RhRuCaC2 in #119 was studied in DFT-LDA (remark: doubtful: it includes the strain energy of another functional's geometry), where its energy of formation equals 0.1 eV per atom.

Within OFR2, ordered Ag2CdSi0.5Ge0.5S4 in #6 is found to have a median energy of the optical transitions of 5.413 eV.

HfTaC2 in R-3m was studied in DFT (PBEsol), where its density of states within about 0.4 eV of the Fermi level equals 0.267 states/eV per atom.

A (001)-oriented surface of V2Ta2C3 in #12 (5.0 Å film) was studied in PET-OMAD-S (machine-learned potential), where its surface energy equals 2.4 J/m².

A neutral native thallium interstitial (Tl(i)) in TlCs4Cl5 in #79 (40-atom cell, from the pure elements) was studied in WC (remark: doubtful: it includes the strain energy of another functional's geometry), where its defect formation energy equals 1.4 eV.

Substitutional mercury on the indium site (HgIn) (site 1 of 4) in Al2GaIn4N7 in #8 (1 in 8) was studied in r2SCAN+rVV10 (remark: doubtful), where its net spin moment of the cell equals 0.333 μB and its largest spin moment on one atom equals 0.103 μB.

A neutral bismuth-site vacancy (VBi) in Bi3Se3O in #176 (28-atom cell, from the pure elements) was studied in HSE06 hybrid DFT (remark: doubtful: it includes the strain energy of another functional's geometry), where its defect formation energy equals -0.4 eV.

A (110)-oriented surface of ordered Cd0.5Hg0.5Te in #122 (11.5 Å film) was studied in HSE06 hybrid DFT, where its surface energy equals 0.2 J/m².

Within DFT (PBEsol), ordered AlAs0.6Sb0.4 in #8 is found to have a volume of 25 Å³ per atom.

Within r2SCAN+D3(BJ), a neutral oxygen interstitial (O(i)) in InSbCl6 in #149 (24-atom cell) is found to have a largest shift of a host atom of 0.841 Å.

Within PBEsol+D3(BJ), an atomically thin sheet of astatine in #64 (2 layers) is found to have an electron affinity of 5.1 eV.

Within DFT (PBEsol), the (11-20) surface of K4PdAs2 in R-3m (8.3 Å film) is found to have a work function of 2.8 eV.

Within HSE06 hybrid DFT, Sc8AsP3Se4 in #166 is found to have a calculated band gap of 0.0 eV.

Within HSEsol, a (100)-oriented surface of Ba2Ca2SbBiS in #107 (5.2 Å film) is found to have a calculated smallest direct gap of 1.686 eV.

Ba3SrCu4O8 in Cm was studied in DFT (PBEsol), where its energy of formation equals -1.8 eV per atom.

Al2Cr in #63 was studied in BEEF-vdW, where its density of states within about 0.4 eV of the Fermi level equals 0.461 states/eV per atom and its largest spin moment on one atom equals 1.941 μB.

Within SG4, ordered HfTa0.25Nb0.75N in #107 is found to have a density of states within about 0.4 eV of the Fermi level of 0.480 states/eV per atom and an energy of mixing from HfNbN and HfTaN in the P4/nmm structure of -0.170 meV/atom.

SnAu2 in #139 was studied in WC, where its density of states within about 0.2 eV of the Fermi level equals 0.290 states/eV per atom and its mean Fermi velocity equals 10.72 10⁵ m/s.

Within HISS, substitutional molybdenum on the niobium site (MoNb) in niobium monosulfide in #156 (1 in 18) is found to have a density of states within about 0.4 eV of the Fermi level of 0.479 states/eV per atom.

Experiment gives HfO2 (phase not stated) an electron affinity of 2.5 eV. Within HSE12s, a (100)-oriented surface of hafnium oxide in #31 (8.5 Å film) is found to have an electron affinity of 1.7 eV.

Within EAM (force field), a (11-20)-oriented surface of Al3CuCo in #160 (8.2 Å film) is found to have a surface energy of 1.3 J/m².

Substitutional indium on the nickel site (InNi) in NiPt2Fe in #123 (1 in 8) was studied in r2SCAN meta-GGA, where its lattice constant a equals 3.885 Å, its lattice constant c equals 3.661 Å, its mean distance from the doped site to its 12 nearest neighbours equals 2.774 Å and its change in volume per atom equals 2.084 %.

Substitutional lanthanum on the zirconium site (LaZr) (6-fold site) in AlZr3C2 MAX phase (1 in 24) was studied in HSE06 hybrid DFT, where its density of states within about 0.4 eV of the Fermi level equals 0.219 states/eV per atom.

A neutral hafnium antisite on the vanadium site (Hf(V)) in VHf5C2N4 in #156 (48-atom cell, from the pure elements) was studied in PET-OMat-S (machine-learned potential), where its defect formation energy equals -1.5 eV.